Computed values

When a SrAgCrTe<sub>3</sub>(001) slab in P2<sub>1</sub>/m, monoclinic (9.4 Å thick layer) is calculated with r2SCAN+rVV10, the work function is 5.30 eV. When a (100) film of YbCuSb<sub>2</sub> (approximately 13 Å thick, with Lu on the outermost Yb sites) is calculated with HSE06, the calculated band gap is 0.00 eV. When a neutral aluminum-on-zinc antisite in Ba<sub>4</sub>ZnAl in P4/mmm, tetragonal (vs. pure elements, 24 atoms/cell) is calculated with PBEsol, the formation energy is 0.03 eV. We ran WC on an ordered Ge<sub>0.4</sub>Si<sub>0.6</sub>(001) slab in C2/c, monoclinic (15.5-Å-thick slab passivated with hydrogen) and found that its ionization potential is 4.55 eV. When Mg14YMn in P-6m2 is calculated with PBEsol, the lattice constant a is 6.401 Å and the lattice constant c is 10.14 Å. We ran PBEsol on a Cs<sub>2</sub>AgAuCl<sub>2</sub>Br<sub>4</sub>(100) slab in I4/mmm, tetragonal (7.5 Å thick layer) and found that its electron affinity is 4.97 eV. When the neutral potassium vacancy (site 1 of 2) in K<sub>3</sub>In<sub>2</sub>Br<sub>5</sub> in I4/mmm, tetragonal (vs. pure elements, 30 atoms/cell) is calculated with PET-OMat-S (machine-learned potential), the formation energy is 2.75 eV. When the (11-20) surface of SrCaZn2Si2 in P-3m1 (8.4 Å film) is calculated with BEEF-vdW, the electron affinity is 3.32 eV. We ran HSEsol on a (0001) film of gadolinium(III) oxide (approximately 12 Å thick, with Se on the outermost O sites) and found that its calculated band gap is 1.70 eV. When a neutral native oxygen interstitial in titanium orthosilicate in P-42<sub>1</sub>m, tetragonal (vs. pure elements, 48 atoms/cell) is calculated with MACE-MPA-0 (machine-learned potential), the formation energy is 2.45 eV. We ran EAM (force field) on a Co<sub>2</sub>Pd<sub>2</sub>Ni(11-20) slab in R3m, rhombohedral (6.5 Å thick layer) and found that its surface energy is 1.86 J/m². We ran vdW-DF on the (100) surface of CaRh2GaGe in P4/nmm (6.2 Å film) and found that its work function is 3.79 eV.